EAM (force field) run on CoNiCu2Al6 (P3m1) finished: volume per atom = 16 Å³/atom
r2SCAN run on zincblende aluminum antimonide(110) surface, 8.8 Å thick film finished: E_vac − E_CBM = 4.0 eV; vs measured: electron affinity 3.65 eV (single crystal, (110) face, photoelectric threshold minus gap)
PBE run on trigonal Cd2MnS3 (P3m1), selenium dopant on a sulfur site (next to 3 Cd and 1 Mn), on 1 of 12 sublattice sites (remark: not the ground state) finished: length of lattice vector a = 4.137 Å, cell parameter along the c axis = 10.09 Å, average bond length at the dopant site (4 nearest neighbors) = 2.608 Å, ΔV/V (per-atom volumes) = 1.133 %
GFN1-xTB (tight binding) run on Ga2AlP2As (P3m1) finished: bulk modulus B = 58 GPa